Within r²SCAN, F3HgRb (space group #11) is found to have a decomposition energy ΔE_d (compound minus competing phases) of 69 meV per atom. HgNbO3 (space group C2/m) was studied in r2SCAN+D4, where its lowest optical phonon frequency equals 45 cm-1, its highest optical phonon frequency for q → 0 including the nonanalytic term equals 918 cm-1, its total hyperbolic bandwidth equals 552 cm-1 and its frequency of the softest polar mode equals 51 cm-1. Within r²SCAN, BeMgPd2 (space group #123) is found to have a total magnetic moment per atom of 0.0 μB per atom. Within r2SCAN+rVV10, Ac2CaTe7 (space group #59) is found to have a formation energy from the elements of -1.4 eV/atom. Within r2SCAN+rVV10, PbUO4 (space group R-3m) is found to have a min ω_opt(Γ) of 72 cm-1, a highest optical phonon frequency for q → 0 including the nonanalytic term of 698 cm-1 and a mean polar phonon frequency of 126 cm-1. titanite-type AlCaO5Ta was studied in r²SCAN, where its total (electronic + ionic) dielectric constant equals 28. Within r2SCAN, of the electrons alone, at long wavelengths, KNa2O4P (space group #121) is found to have an index of refraction (n) of 1.516 and a birefringence magnitude of 0.012. GeI4Sn (space group #25) was studied in r²SCAN, where its effective mass of electrons equals 0.22 m_0.